Simulation summary

P2Sb2ScTi3 (P3m1) by DFT (r2SCAN) => heat of formation -1.09 eV per atom
RbAgS (P-6m2) by DFT (r2SCAN) => heat of formation -0.78 eV per atom
Hg2Mg2SeTe3 (P3m1) by hybrid DFT (HSE06) => calculated smallest direct gap 0.531 eV, directionally averaged hole effective mass (harmonic mean) 0.208 m0
Ca4PbTe5 (I4/mmm), +3.6% shear strain between [100] and [001] by PET-OMAD-S (machine-learned potential) => lowest q = 0 optical phonon frequency ν_opt (minus sign if imaginary) 24.72 cm-1
zinc blende beryllium sulfide, +2% uniaxial strain along [110] by HSE12s => calculated electronic band gap 3.98 eV; vs measured: unstrained BeS (F-43m): band gap 5.5 eV
AuCuGa2Se3Te (Cm) by hybrid DFT (HSE06) => heat of formation -0.46 eV per atom
CuNb7 (P4/mmm), on the lattice of Nb7Au by DFT (r2SCAN) (remark: doubtful: the average over energy may be far from the value at the Fermi level itself, and can even change the other way) => average DOS within approximately ±0.2 eV of the Fermi level 1.011 states/eV per atom
FeO3Sb (Pm) by hybrid DFT (HSE06) (remark: not the ground state) => heat of formation -1.39 eV per atom